wurtzite AlN [No. 186], Ru atom occupying an Al lattice site, charge 0, spin 1/2, about C1 symmetry, nucleus: N with 3 Al at 1.84 to 1.88 Å and 1 Ru at 2.02 Å, 2.02 Å from the atom with the most spin, the lower in isotropic coupling's size of 2 such / DFT-HSE06 / isotropic part of the nitrogen-14 hyperfine tensor: 6.00 MHz / ¹⁴N anisotropic hyperfine constant b (A∥ = a + 2b): 4.20 MHz / ¹⁴N quadrupole coupling constant e²qQ/h: 1.66 MHz / electric field gradient asymmetry parameter: 0.26 / spin density integrated over the atom's Voronoi cell: 0.065 electrons / PAW-sphere s spin population of the atom: 0.002 electrons